Calculated properties

Ba₂Ca₂SiGeSe₈ (Pm, #6), fixed Ba₂Ca₂SiGeS₈ cell by PBEsol => computed minimum vertical band gap 1.399 eV
InAl₂PAs₂ (I4̄m2, #119), P = 2 GPa by LDA => computed minimum vertical band gap 1.287 eV
chalcopyrite magnesium silicon nitride (I4̄2d, #122), biaxially strained by +1% in the (001) plane by PET-OMAD-S (machine-learned potential) => volume per atom 10.7 Å3/atom
Ir-Ag compound Ir₂Ag (I4/mmm, #139) by r²SCAN => electronic density of states near the Fermi level (within about 0.2 eV) 0.765 states/eV per atom, mean Fermi velocity ⟨v_F⟩ 3.957 10⁵ m/s, Drude plasma energy ħω_p averaged over directions 5.161 eV, ω_p (basal plane) 5.512 eV, Drude plasma energy ħω_p along the c axis 4.377 eV, orientation-averaged ρλ product 10.05 10⁻¹⁶ Ω m²
In2MnZnF6 (Fm-3m), -2% biaxial strain in the (110) plane by MACE-MPA-0 (machine-learned potential) => lowest optical phonon frequency at Γ (imaginary shown as negative) 21.04 cm-1
lanthanum zinc phosphide (LaZnP) (Cmcm, #63) by PBEsol => computed energy band gap 0.00 eV
magnesium antimonide (Mg₇Sb) (P6̄m2, #187) by r²SCAN+SOC => volume per atom 22.6 Å3/atom
Sr₂ZnO₂Cl₂ (I4/mmm, #139) by optB86b-vdW => computed minimum vertical band gap 3.575 eV
Ba₄TeSI₂ (P2/m, #10) by HSE06 => computed energy band gap 0.00 eV
sodium mercury bismuth sulfide (NaHgBiS₄) (I4̄, #82) by PBEsol (remark: doubtful: two programs disagree under PBEsol) => v_t (polycrystal) 0.638 km/s, Debye temperature from elastic wave velocities 69.91 K
beryllium silver bromide (BeAg₂Br₄) (I4̄2m, #121) by PET-OMAD-S (machine-learned potential) => elastic stiffness constant C44 7.06 GPa, polycrystalline Poisson's ratio ν (Hill average) 0.383, longitudinal sound speed in the polycrystalline material 2.220 km/s, v_t (polycrystal) 0.967 km/s, Debye temperature from elastic wave velocities 106.8 K
BaCa2SeO6 (R-3), +2% biaxial strain in the (0001) plane, other dimensions held by PBEsol (remark: without LO-TO splitting) => highest-frequency Γ mode without LO–TO splitting 640 cm-1
BaTeWO₆ (P3, #143) by MS0 => electron effective mass m* 2.12 mₑ
zirconium aluminum nitride (Zr₂AlN) (R3m, #160), fixed Zr₂GaN cell by PBEsol => ρ_0λ within the basal plane 14.18 10⁻¹⁶ Ω m², ρ × λ parallel to the c axis 24.31 10⁻¹⁶ Ω m²
PbS₂ (lead(IV) sulfide) (Pnnm, #58) by mBJ => computed energy band gap 1.55 eV
rhombohedral perovskite potassium niobate, biaxially strained by +2% in the (0001) plane by r²SCAN => lowest optical phonon frequency at Γ (imaginary shown as negative) 166.2 cm-1, ε_∞ (isotropic average) 4.695, isotropically averaged refractive index n(λ → ∞) 2.167, birefringence Δn (n_e − n_o) -0.143; vs experimental value: unstrained KNbO3 (Amm2): electronic permittivity 4.69, refractive index 2.3, size of the birefringence 0.1478 (single crystal)